First-principles data

compound, system, functional, remark, quadrupole coupling C_Q of ²H [MHz], field-gradient asymmetry η
InGaZnO₄ (amorphous), "H atom (neighbours In at 1.78 Å (which has 4 O), In at 2.17 Å (5 O); nearest O at 2.44 and 2.71 Å) at an O vacancy holding two H (charge 0; as two H on metals; the missing O was bonded to 1 In, 1 Ga and 1 Zn; nearest metals Ga at 1.9 Å, Zn at 2.3 Å, In at 2.5 Å, Ga at 2.8 Å and Ga at 3.1 Å)", r2SCAN, "such values missed their lab check, which had only other elements; a learned potential made the glass; includes a lasting rearrangement of the glass", 0.058, 0.11